{"compound": "isolated-molecule reaction MoCl5(thf) + e⁻ → [MoCl4(thf)]⁺ + Cl + 2 e⁻", "system": "thf: tetrahydrofuran", "method": "B2GP-PLYP-D3(BJ)//ωB97X-D3(BJ)", "remark": "not checked against measurements", "thermodynamic threshold energy at 0 K [eV]": 9.78}
{"compound": "gas-phase ion-pair formation e⁻ + BMe3(thf) → BMe2(thf)⁺ + CH3⁻ + e⁻", "system": "thf: tetrahydrofuran", "method": "r2SCAN-D4//ωB97X-D3(BJ)", "remark": "not checked against measurements", "thermodynamic threshold energy at 0 K [eV]": 7.95}
{"compound": "RuSi", "space_group": "Pm-3m", "system": "vacancy-mediated migration of sodium, substituting for Si, as a complex with a vacant Si site", "method": "PBEsol on r2SCAN geometries", "remark": "not checked against measurements; activation energies built on it missed their lab check", "migration energy for three-dimensional diffusion [eV]": 2.24, "highest saddle-point energy for solute jumps, relative to the most stable solute–vacancy pair [eV]": 2.24}
{"compound": "near-interface Si dangling bond backed by three Si, HfO2 on Si(001)", "system": "0.6 Å into the Si from interface 1, the upper (001) face of Si against HfO2, total charge +1, reaction: Si-H → bare Si + H in a nearby bond", "method": "HISS + transition-state theory with a kT/h prefactor", "remark": "one path at one site in one model; the same calculation in HSE06 missed its lab check", "log10(k_reverse [s⁻¹]) at 125 °C, incl. ZPE": -0.6, "log10(k_reverse [s⁻¹]) at 400 °C, incl. ZPE": 5.2}
{"compound": "Si dangling bond backed by two Si and one Ge near the SiO2/Si0.75Ge0.25(110) interface, with the Si0.75Ge0.25 strained to Si", "system": "0.8 Å into the Si0.75Ge0.25 from interface 2, total charge +1, reaction: Si-H → bare Si + H in a nearby bond", "method": "DFT-r2SCAN", "remark": "one path at one site in one model; the products have a lower arrangement; only H's modes are counted; the same calculation in HSE06 missed its lab check", "ΔZPE of the forward barrier for H [eV]": -0.071, "ZPE correction to the forward barrier (D) [eV]": -0.050, "zero-point vibrational energy correction to the reverse activation barrier, ordinary hydrogen (¹H) [eV]": -0.069, "ZPE correction to the reverse activation energy (D) [eV]": -0.049, "ZPE correction to ΔE_rxn with ordinary hydrogen (protium) [eV]": -0.001, "ΔZPE of reaction for D [eV]": -0.001}
{"compound": "bulk ZnF2", "space_group": "P42/mnm", "system": "etch reaction ZnF2(s) + 2 H2O(g) → Zn(OH)2(g) + 2 HF(g)", "method": "RPBE//r2SCAN+rVV10", "remark": "only r2SCAN+rVV10 has a lab check's verdict", "overall ΔE per removed atom [eV]": 1.90}
{"compound": "Be-doped InSb (F-43m, 4.5×10²⁰ cm⁻³, 3.12% of In sites substituted)", "system": "periodic impurity array (q = 0), undoped r2SCAN+rVV10 latt. params., w/o SOC", "method": "HSE06 on r2SCAN geometries", "remark": "not checked against measurements", "Fermi-surface band velocity as a fraction of the undoped band's, corrected for folding by the dopant superlattice": 0.98, "band-unfolding weight on the Fermi surface [%]": 98, "projection of the band onto Be atoms at the Fermi surface [%]": 0.4, "site-projected band weight at the Fermi surface (replaced atom, before doping) [%]": 0.6}
{"compound": "amorphous SiO2 terminated with 2.1 OSiMe3 and 2.1 OH per nm²", "system": "O atom (in C3H6O; bonded to C, and to Si of the surface) of reacted acetone (turned into C4H9O (with CH3 from the slab, on Si)), adsorbed at a surface density of 0.69 × 10¹⁴ per cm²", "method": "PBEsol ΔSCF on r2SCAN+rVV10 geometries", "remark": "not checked against measurements; one small patch, and a learned potential made the glass; the surface is metastable, as it has a lower form; other products may be lower", "core-level O 1s binding-energy shift (relative to O bonded to C in gaseous acetone) [eV]": -1.36}
{"compound": "bimolecular gas-phase exchange PtF6 + TiCl4 → PtClF5 + TiCl3F", "method": "ωB97X-D3(BJ)", "length of the newly formed Pt–Cl bond in the first product [Å]": 2.23, "Pt–Cl Mayer bond order in the first product (new bond)": 0.96, "Hirshfeld charge of Pt in the first product [e]": 0.91, "length of the newly formed Ti–F bond in the second product [Å]": 1.73, "Mayer bond order (MBO) of the newly formed Ti–F bond in the second product": 1.03, "Hirshfeld atomic charge of Ti in the second reaction product [e]": 0.52}
{"compound": "individual Na atom on the (111) surface of Ni", "method": "RPBE", "remark": "the same calculation in r2SCAN+rVV10 missed its lab check on barriers; a barrier under about 0.01 eV isn't resolved", "Ed (hopping, easiest direction) [eV]": 0.004}
{"compound": "zinc-blende GaAs", "space_group": "F-43m", "system": "C on Ga's site, neutral, 1 unpaired electron", "method": "PBEsol (partly with r2SCAN force constants) + T-matrix", "remark": "not checked against measurements; leaves out scattering by the defect's spin or reorientation; the change in the bonds probably reaches beyond the atoms calculated; from a small supercell, whose images affect the defect strongly", "lowest resonant phonon-scattering frequency, sharp or broad, from the scattering phase shifts [THz]": 3.2}
{"compound": "CoSi2", "space_group": "Fm-3m", "system": "interstitial vanadium atom", "method": "PBEsol on r2SCAN geometries", "remark": "not checked against measurements", "E_sol(V) vs. bulk V [eV]": -0.96}